DFT results

cubic ScPdNiGa [F-43m, No. 216], (110) surface plane, 10.9 Å thick / r²SCAN / electronic DOS in a window of about ±0.2 eV centered on the Fermi energy 0.602 states/eV per atom
tetragonal V5Cr3 [P4/mmm, No. 123], (110) surface plane, 6.1 Å thick / HSE06 / electronic DOS in a window of about ±0.2 eV centered on the Fermi energy 0.741 states/eV per atom
Sc4IrCu2Al [R-3m], (10-10) surface, 6.6 Å film / HISS / electronic DOS in a window of about ±0.2 eV centered on the Fermi energy 0.502 states/eV per atom
trigonal SrLa2 [P-3m1, No. 164], (10-10) surface plane, 9.8 Å thick / r²SCAN (remark: doubtful) / electronic DOS in a window of about ±0.2 eV centered on the Fermi energy 1.442 states/eV per atom
rhombohedral TiCu2Al4 [R3m, No. 160], (11-20) surface plane, 7.0 Å thick / HSE06 / electronic DOS in a window of about ±0.2 eV centered on the Fermi energy 0.355 states/eV per atom
tetragonal Ti2MoFe [P4/mmm, No. 123], (110) surface plane, 8.5 Å thick / LDA / electronic DOS in a window of about ±0.2 eV centered on the Fermi energy 1.296 states/eV per atom
hexagonal CaLaPd4Ge2 [P-6m2, No. 187] / r²SCAN / electronic DOS in a window of about ±0.2 eV centered on the Fermi energy 0.544 states/eV per atom
BaMgAuZn [R3m], (11-20) surface, 7.0 Å film / rev-vdW-DF2 (remark: doubtful) / electronic DOS in a window of about ±0.2 eV centered on the Fermi energy 0.577 states/eV per atom
Ta8Pt [I4/mmm], (100) surface, 19.2 Å film / r²SCAN / electronic DOS in a window of about ±0.2 eV centered on the Fermi energy 0.821 states/eV per atom
tetragonal Mn2CrGeN [I4/mcm, No. 140] / HSE06 / electronic DOS in a window of about ±0.2 eV centered on the Fermi energy 0.242 states/eV per atom / spin polarisation of the electronic states near the Fermi level -22.99 % / maximum local spin moment 2.983 μB
trigonal Co2AlGe2 [P-3m1, No. 164], (0001) surface plane, 9.4 Å thick / r²SCAN / electronic DOS in a window of about ±0.2 eV centered on the Fermi energy 0.371 states/eV per atom
Sc5Co4Pd [P4/mmm] / vdW-DF2 / electronic DOS in a window of about ±0.2 eV centered on the Fermi energy 0.640 states/eV per atom
Ca3InGa [Cmcm] / HLE17 / electronic DOS in a window of about ±0.2 eV centered on the Fermi energy 0.548 states/eV per atom
tetragonal MgZn2Al2 [I4/mmm, No. 139] / optB86b-vdW / electronic DOS in a window of about ±0.2 eV centered on the Fermi energy 0.282 states/eV per atom
rhombohedral In3Se [R-3m, No. 166], (10-10) surface plane, 4.5 Å thick / HSE06 / electronic DOS in a window of about ±0.2 eV centered on the Fermi energy 0.221 states/eV per atom
hexagonal Sc3NiAl3Si2 [P-62m, No. 189], (10-10) surface plane, 22.7 Å thick / vdW-DF2 / electronic DOS in a window of about ±0.2 eV centered on the Fermi energy 0.453 states/eV per atom
trigonal Zr2TiSe6 [P-31m, No. 162] / rev-vdW-DF2 / electronic DOS in a window of about ±0.2 eV centered on the Fermi energy 0.122 states/eV per atom
tetragonal Nb2WCrC2 [P4mm, No. 99], (110) surface plane, 4.4 Å thick / GGA-PBEsol (remark: doubtful) / electronic DOS in a window of about ±0.2 eV centered on the Fermi energy 0.682 states/eV per atom
AgSb3 [R-3m], (10-10) surface, 12.1 Å film / GGA-PBEsol / electronic DOS in a window of about ±0.2 eV centered on the Fermi energy 0.393 states/eV per atom
HfNi2B2 [I4/mmm], (100) surface, 8.5 Å film / HSEsol / electronic DOS in a window of about ±0.2 eV centered on the Fermi energy 0.499 states/eV per atom
trigonal HfTi3C2As2 [P3m1, No. 156], (11-20) surface plane, 6.4 Å thick / HSE06 / electronic DOS in a window of about ±0.2 eV centered on the Fermi energy 0.453 states/eV per atom
hexagonal TiAl2 [P63/mmc, No. 194], (10-10) surface plane, 13.2 Å thick / r2SCAN+rVV10 / electronic DOS in a window of about ±0.2 eV centered on the Fermi energy 0.536 states/eV per atom
Au2CuZn4 [R-3m] / r²SCAN / electronic DOS in a window of about ±0.2 eV centered on the Fermi energy 0.260 states/eV per atom
NaCl-type ThC, (001) surface plane, 10.6 Å thick / r²SCAN / electronic DOS in a window of about ±0.2 eV centered on the Fermi energy 0.293 states/eV per atom
monoclinic Ta2Mo2C3 [C2/m, No. 12], (001) surface plane, 5.2 Å thick / GGA-PBEsol / electronic DOS in a window of about ±0.2 eV centered on the Fermi energy 0.540 states/eV per atom
YNi4Ga2Al [R-3m], (11-20) surface, 10.0 Å film / HSE06 / electronic DOS in a window of about ±0.2 eV centered on the Fermi energy 0.396 states/eV per atom
WIr, (110)-oriented film, thickness ≈ 8 Å, Rh substituted for the outermost Ir / GGA-PBEsol / electronic DOS in a window of about ±0.2 eV centered on the Fermi energy 0.854 states/eV per atom
monoclinic Pd8Au3 [C2/m, No. 12], (001) surface plane, 9.7 Å thick / r²SCAN / electronic DOS in a window of about ±0.2 eV centered on the Fermi energy 1.520 states/eV per atom
Pt, (111)-oriented film, thickness ≈ 9 Å, Co substituted for the outermost Pt / LDA / electronic DOS in a window of about ±0.2 eV centered on the Fermi energy 1.423 states/eV per atom / spin polarisation of the electronic states near the Fermi level -71.66 % / maximum local spin moment 1.959 μB
ZrVSb, (100) film, about 8 Å thick (on the ordered crystal's own axes), with Bi for the outermost Sb / r²SCAN (remark: doubtful: the cells may be in different spin or electronic states, so their differences needn't come from the stated change) / electronic DOS in a window of about ±0.2 eV centered on the Fermi energy 0.537 states/eV per atom
Sc2ZnAl2 [P4/mbm], (100) surface, 6.5 Å film / LDA / electronic DOS in a window of about ±0.2 eV centered on the Fermi energy 1.000 states/eV per atom
tetragonal Sc2HfIr3 [P4/mmm, No. 123] / GGA-PBEsol / electronic DOS in a window of about ±0.2 eV centered on the Fermi energy 0.372 states/eV per atom / shear modulus (VRH average) 75.54 GPa / VRH-averaged elastic modulus E 199.4 GPa / elastic stiffness coefficient c11 285.5 GPa / elastic stiffness coefficient c12 115.7 GPa / elastic stiffness coefficient c13 149.8 GPa